compound, system, functional, remark, result
InGaZnO4 (amorphous), "Ga atom (bonded to 4 O and 1 H; to 4 O without the defect; 1.68 Å from the defect) at an O vacancy holding two H (charge 0; as two H on metals; the missing O was bonded to 2 Ga and 1 Zn; nearest metals Ga at 1.9 Å, Zn at 2.1 Å, Ga at 2.5 Å, Ga at 3.1 Å and Zn at 3.4 Å)", HSE06 on r2SCAN geometries, such values missed their lab check; a learned potential made the glass, ⁷¹Ga C_Q 15.5 MHz
"indium gallium oxide (amorphous, 1 In per 5 Ga)", "Ga atom (bonded to 5 O at 1.90 to 2.06 Å), quenched sample no. 2, free of defects", DFT-r2SCAN, "such values missed their lab check; a learned potential made the glass; the sign means little, as η is near 1", ⁷¹Ga C_Q 15.7 MHz; ηQ 0.96
Ga2O3 (amorphous), "Ga atom (bonded to 5 O; 3.89 Å from the defect) at an O vacancy holding one H (charge +1; as H on metal; the missing O was bonded to 3 Ga; nearest metals Ga at 1.8 Å, Ga at 1.9 Å, Ga at 2.4 Å, Ga at 3.3 Å and Ga at 3.6 Å)", LAK on r2SCAN geometries, such values missed their lab check; a learned potential made the glass, ⁷¹Ga C_Q -17.7 MHz
amorphous oxide with a metal composition of In:Ga:Zn = 2:3:1, "Ga atom (bonded to 4 O; 3.42 Å from the defect) at an O vacancy holding one H (charge -1; as H on metal; the missing O was bonded to 2 In, 1 Ga and 1 Zn; nearest metals In at 1.5 Å, In at 1.8 Å, In at 2.6 Å, In at 2.8 Å and Ga at 3.4 Å)", DFT-r2SCAN, "such values missed their lab check; a learned potential made the glass; metals trap two of the electrons, and in HSE06 such forms are almost never as stable as charge +1; the sign means little, as η is near 1", ⁷¹Ga C_Q -14.8 MHz; ηQ 0.93
amorphous oxide with a metal composition of In:Ga:Zn = 1:3:2, "Ga atom (bonded to 4 O and 1 H; to 4 O without the defect; 1.83 Å from the defect) at an O vacancy holding one H (charge +1; as H on metal; the missing O was bonded to 1 In, 1 Ga and 2 Zn; nearest metals Ga at 1.8 Å, Zn at 1.9 Å, In at 2.4 Å, Zn at 2.6 Å and Ga at 3.6 Å)", LAK on r2SCAN geometries, such values missed their lab check; a learned potential made the glass, ⁷¹Ga C_Q 14.9 MHz
"indium gallium oxide (amorphous, 1 In per 1 Ga)", "Ga atom (bonded to 5 O; 3.24 Å from the defect) at an O vacancy holding one H (charge -1; as H on metal; the missing O was bonded to 3 In and 1 Ga; nearest metals In at 2.0 Å, Ga at 2.1 Å, In at 2.2 Å, In at 2.4 Å and Ga at 3.2 Å)", LAK on r2SCAN geometries, "such values missed their lab check; a learned potential made the glass; it may ionize in a larger cell; metals trap two of the electrons, and in HSE06 such forms are almost never as stable as charge +1", ⁷¹Ga C_Q -13.4 MHz
amorphous oxide with a metal composition of In:Ga:Zn = 4:1:1, "Ga atom (bonded to 4 O; 3.72 Å from the defect) at an O vacancy (charge +2; the missing O was bonded to 3 In and 1 Zn; nearest metals In at 2.4 Å, In at 2.4 Å, In at 2.5 Å, Zn at 2.5 Å and Zn at 3.2 Å)", HSE06 on r2SCAN geometries, such values missed their lab check; a learned potential made the glass, ⁷¹Ga C_Q -20.4 MHz
amorphous oxide with a metal composition of In:Ga:Zn = 1:4:1, "Ga atom (bonded to 4 O at 1.82 to 1.90 Å) (the highest in coupling of 3 such), quenched sample no. 1, free of defects", LAK on r2SCAN geometries, such values missed their lab check; a learned potential made the glass, ⁷¹Ga C_Q 13.4 MHz